Task: estimate the PET-MAD (a learned potential) result for N diffusion along the Si⁰–Si³⁺–CH2 pathway (CH2 in place of O) at the Si(110)/SiO2 interface (model A, entry 19, Si–Si bond length 2.37 Å, Si–O–Si bond angle 139°) under +4.4% strain.
Answer: energy change in the hop 2.16 eV and migration barrier 2.77 eV

Q: What does r²SCAN (CP2K, on a learned potential's structure) give for the C jump along CH2–Si(IV)–CH2, with CH2 substituted for O, in model D of the SiO2/Si(110) interface (around site 25, Si–O–Si bond angles 141° and 127°)?
A: The energy change in the hop is 0.912 eV and the migration barrier is 4.08 eV.

Q: What does PET-MAD (a learned potential) give for the O–Si⁴⁺–O hop of S around site 128 (∠Si–O–Si = 166° and 131°) in a-SiO2 with one V_O?
A: The energy change in the hop is -0.253 eV and the migration barrier is 1.97 eV.

Task: estimate the HSE06 (CP2K, on relaxed structures) result for the P jump across Si(II)-O-Si(IV) bridge no. 29 (bond angle 160°) in model B of the SiO2/Si(001) interface carrying a total charge of +1.
Answer: energy change in the hop 0.542 eV and migration barrier 1.51 eV

Q: What does PET-MAD (a learned potential) give for the O–Si⁴⁺–O hop of Ge around site 9 (∠Si–O–Si = 118° and 126°) in a-SiO2 with one V_O?
A: The energy change in the hop is -1.14 eV and the migration barrier is 0 eV.

Task: estimate the HSE06 (CP2K, on a learned potential's structure) result for As hopping along Si²⁺-O-Si⁴⁺ at a Si(001)/SiO2 interface, model A (across 21: Si-O-Si 148°).
Answer: energy change in the hop 0.437 eV and migration barrier 0.887 eV

Task: estimate the PET-MAD (a learned potential) result for the B atom diffusing along Si(0)–Si(II)–O at the model B (001) Si–SiO2 interface (entry 20, 2.36 Å Si–Si bond, 142° Si–O–Si angle).
Answer: energy change in the hop -0.499 eV and migration barrier 1.10 eV

Task: estimate the PET-MAD (a learned potential) result for O hopping along NH(for O)-Si⁴⁺-CH2(for O) at a Si(001)/SiO2 interface, model B (around 23: Si-O-Si 151° and 169°).
Answer: energy change in the hop -2.20 eV and migration barrier 1.41 eV